Computed values

We ran DFT (r2SCAN) on a Ni-on-Mn substitution in Y2MnPt3Si4 (P-4m2, #115) (on 1 of 4 sublattice sites) and found that its unit cell dimension a is 4.103 angstrom, its lattice parameter c is 10.09 angstrom, its ⟨d$_{NN}$⟩ (dopant site, 4-fold coordination) is 2.362 angstrom and its relative variation of the volume per atom is 1.984 %.
We ran HSE06+D3(BJ) on a Nb-on-W substitution (site 2 of 2) in W2TiMoSe8 (Cm, #8) (on 1 of 4 sublattice sites) and found that its D(E) averaged from about 0.4 eV below to about 0.4 eV above E$_F$ is 0.291 states/eV per atom.
When a neutral O interstitial in NbFeB4 (P6/mmm) (24-atom cell, from the pure elements) is calculated with DFT (LDA) (remark: doubtful: it includes the strain energy of another functional's geometry), the formation energy E$_f$ is 2.76 eV.
We ran MACE-MPA-0 (machine-learned potential) on AgMg$_3$Au$_2$Pt$_2$ (R$\bar{3}$m, No. 166) and found that its volume is 17.2 Å^3/atom.
When Ag-site Pt in InAgIrMg (F$\bar{4}$3m, No. 216) (1-in-8 replacement) is calculated with MS0, the D(E) averaged from about 0.4 eV below to about 0.4 eV above E$_F$ is 0.374 states/eV per atom.
When a thin film exposing the (010) face of Ru$_2$LaB$_2$ (about 9 Å thick, with neodymium in place of the outermost lanthanum) is calculated with PBEsol+DMFT, the maximum long-time d-shell magnetic moment in the paramagnetic phase is 0.156 μ_B, the max. d-shell μ$_{inst}$ is 1.524 μ_B and the quasiparticle mass enhancement is 1.139.
When Chevrel-phase Mo$_3$Te$_4$ is calculated with hybrid DFT (HSE06) (remark: doubtful), the calculated energy gap between occupied and unoccupied states is 0.137 eV.
We ran hybrid DFT (HSE06) on the (1 0 0) surface plane of FeTi$_4$ (I4/m, No. 87) (slab thickness = 10.6 Å) and found that its calculated VBM–CBM gap is 0.00 eV.